Task: estimate the BLYP result for YAg5 intermetallic (F-43m).
Answer: average volume per atom 21.2 Å3/atom

Q: What does PBEsol+DMFT give for ZrCrN (P4/nmm)?
A: The highest long-lived on-site d-electron moment in the paramagnetic (PM) phase is 0.415 Bohr magnetons, the largest equal-time local magnetic moment of any d shell is 2.059 Bohr magnetons and the quasiparticle mass enhancement is 1.427.

Task: estimate the PBEsol result for Hf2Ir (P4/mmm) (remark: without LO-TO splitting).
Answer: ω_max(Γ) 180 cm-1

Q: What does r2SCAN give for Au2Te2S (C2/m) (remark: without LO-TO splitting)?
A: The ω_max(Γ) is 332 cm-1.

Task: estimate the LDA result for the silver nickel vanadium sulfide AgNi2VS4 (P-42m) (-1.2% uniaxial deformation along [110]).
Answer: magnetic moment per atom 0.20 μB per atom

Task: estimate the rMGGAC result for Mg3Zn3S2Te4 (P1) (remark: doubtful).
Answer: hole effective mass mh* harmonically averaged over directions 0.691 m0

Task: estimate the MS-PBEl result for the magnesium titanium nitride MgTiN2 (R-3m) (at a pressure of 4.5 GPa).
Answer: average volume per atom 9.7 Å3/atom

Q: What does SCAN+rVV10 give for ordered PdGe0.5Si0.5 (Fm-3m)?
A: The electronic DOS in a window of about ±0.2 eV centered on the Fermi energy is 0.352 states/eV per atom and the Fermi-surface average of vF is 8.969 10⁵ m/s.

Q: What does PBEsol give for In2STeSe (Cc)?
A: The average electron effective mass is 0.11 m0.

Task: estimate the r²SCAN+D3(BJ)-ATM result for Sn3TeSe8 (R-3m) (+0.75% shear, axes [11-20] and [0001]) (remark: doubtful: the gap is so narrow that the bands may be crossed or inverted).
Answer: calculated direct band gap 0.812 eV

Task: estimate the WC result for RbKSeS (P3m1).
Answer: hole effective mass mh* harmonically averaged over directions 1.817 m0

Q: What does PBEsol give for ScNbO4 (C2/c)?
A: The shear modulus (VRH average) is 55.43 GPa, the polycrystalline Young's modulus (Hill) is 149.4 GPa, the Poisson's ratio (Voigt–Reuss–Hill average) is 0.347, the longitudinal sound speed in the polycrystalline material is 6.772 km/s and the isotropic aggregate VS is 3.274 km/s.

Task: estimate the PBEsol result for the calcium scandium lithium sulfide CaScLiS3 (C2/m).
Answer: softest optical mode frequency at q = 0 (negative if unstable) 100.7 cm-1, mean clamped-ion dielectric constant 6.847 and long-wavelength refractive index n∞ averaged over polarisation directions 2.617

Q: What does PBEsol+SOC give for Fe2C (I4/mcm)?
A: The magnetic moment per atom is 1.18 μB per atom.
Experiment gives Fe2C (ε) a saturation moment per atom of 1.15 μB.

Q: What does MVS give for Al4N3P (P-43m)?
A: The average electron effective mass is 0.22 m0.

Q: What does HSE06 give for GeSiC2 (P-4m2) (+1.2% biaxial strain in the (001) plane)?
A: The calculated band gap is 2.43 eV.